{"compound": "CoPtPdNi5", "space_group": "P4/mmm", "system": "+1% uniaxial strain along [110], other dimensions held", "method": "PBEsol+DMFT", "max. long-lived d moment (PM state) [Bohr magnetons]": 1.589, "largest instantaneous d-shell magnetic moment [Bohr magnetons]": 1.869}
{"compound": "CoPd₂PtGe₈", "space_group": "C2, no. 5", "method": "PBEsol", "formation energy per atom [eV/atom]": -0.29}
{"compound": "CdInSbSe", "space_group": "R3m, no. 160", "method": "PBEsol", "mean atomic volume [A^3/atom]": 31.6}
{"compound": "AgCu₂Sb₄", "space_group": "R3̄m, no. 166", "method": "HSE06", "remark": "doubtful: it relaxed to a cell whose proportions differ from the given one's by over 8%", "formation energy per atom [eV/atom]": 0.10}
{"compound": "C₃H₅N₅", "space_group": "P2₁/c, no. 14", "system": "at 4 GPa", "method": "r²SCAN+D3(BJ)", "a-axis length [Å]": 6.635, "lattice parameter b [Å]": 6.598, "unit-cell parameter c [Å]": 9.067, "density [g/cm³]": 1.922, "average nearest-neighbor distance [Å]": 1.164, "shortest H–neighbor distance in the first coordination shell [Å]": 1.028}
{"compound": "Sb2S2Se", "space_group": "Immm", "method": "r2SCAN", "formation energy per atom [eV/atom]": -0.20}
{"compound": "Ir₄Cu", "space_group": "I4/m, no. 87", "method": "MACE-MPA-0 (machine-learned potential)", "remark": "without LO-TO splitting", "highest optical phonon frequency at Γ [1/cm]": 175}
{"compound": "Pt2NiZn", "space_group": "Pmmm", "system": "spins ferromagnetic", "method": "LDA", "magnetic moment per atom [μ_B/atom]": 0.21}
{"compound": "Ga3Al2AsNP3", "space_group": "C2221", "system": "+1.5% biaxial strain in the (001) plane", "method": "GFN1-xTB (tight binding)", "strain energy Es [meV atom⁻¹]": 2.826, "mean in-plane stress σ∥ (positive = tensile) [GPa]": 1.496}
{"compound": "TaTiNbW₄Cr", "space_group": "R3̄m, no. 166", "system": "R3̄m configuration, 0% heteroatomic pairs", "method": "MACE-MPA-0 (machine-learned potential)", "mean atomic volume [A^3/atom]": 16.1}
{"compound": "MgSnP2O8", "space_group": "C2/m", "system": "+0.5% biaxial strain in the (010) plane", "method": "r2SCAN", "strain energy Es [meV atom⁻¹]": 0.108, "mean in-plane stress σ∥ (positive = tensile) [GPa]": 0.748}
{"compound": "AlMoN₂", "space_group": "P3̄m1, no. 164", "method": "LDA", "electronic DOS in a window of about ±0.2 eV centered on the Fermi energy [states/eV per atom]": 0.288, "mean magnitude of the group velocity on the Fermi surface [10⁵ m/s]": 6.171}